{"formula": "Ag2NiPd9", "sg": "P4/mmm", "case": "-2% (001) biaxial strain", "xc": "MACE-MPA-0 (machine-learned potential)", "volume [Å³ per atom]": 15.3}
{"formula": "Ni7Si", "sg": "P-6m2", "xc": "PET-OMat-S (machine-learned potential)", "volume [Å³ per atom]": 10.7}
{"formula": "CoMg2Zn3", "sg": "R-3m", "case": "shear strain of +1.2% between the [11-20] and [1-100] directions", "xc": "DFT-r2SCAN", "mean distance to the nearest neighbour [Å]": 2.621, "shortest distance from Co to its first shell of neighbours [Å]": 2.496, "longest distance from Co to its first shell of neighbours [Å]": 2.505}
{"formula": "FeIr3Nb2", "sg": "Cmmm", "xc": "DFT-PBEsol", "magnetic moment [μB per atom]": 0.03}
{"formula": "Ga4Sb2SnTe", "sg": "Fmm2", "case": "+0.8% (001) biaxial strain", "xc": "DFT-HSE06", "volume [Å³ per atom]": 29.8}
{"formula": "Pb3ZnSe3Te", "sg": "Pm", "xc": "DFT-r2SCAN", "formation energy [eV per atom]": -0.52}
{"formula": "PbSn4Te5", "sg": "R-3m", "xc": "PET-MAD-S 1.6 (machine-learned potential)", "lowest optical phonon at the zone centre (negative if imaginary) [cm⁻¹]": 14.40}
{"formula": "Bi4SiTe7", "sg": "P-3m1", "case": "-0.75% (0001) biaxial strain", "xc": "rev-vdW-DF2", "volume [Å³ per atom]": 32.7}
{"formula": "SrPbIn2Al2Te8", "sg": "P422", "xc": "DFT-r2SCAN", "hole mass (harmonic mean over directions) [m_e]": 0.615, "shear modulus (Hill average) [GPa]": 14.36, "Young's modulus (Hill average) [GPa]": 36.33, "elastic constant C11 [GPa]": 37.63, "elastic constant C12 [GPa]": 20.44}
{"formula": "CuGeSm", "sg": "Cmcm", "xc": "PET-OMat-S (machine-learned potential)", "shear modulus (Hill average) [GPa]": 48.44, "Young's modulus (Hill average) [GPa]": 121.8, "highest zone-centre vibration of the computed cell [cm⁻¹]": 226.6, "Poisson's ratio (Hill average)": 0.257, "longitudinal speed of sound in a polycrystal [km/s]": 4.344, "transverse speed of sound in a polycrystal [km/s]": 2.485}
{"formula": "In2Al5GaTe4S4", "sg": "Cm", "case": "+3.6% biaxial strain in the (100) plane, other dimensions held", "xc": "r2SCAN+D3(BJ)", "energy relative to the unstrained cell [meV/atom]": 21.74, "mean in-plane stress, positive in tension [GPa]": 3.307}
{"formula": "MgBe3Se4", "sg": "P-43m", "xc": "DFT-r2SCAN", "computed smallest direct gap [eV]": 3.246}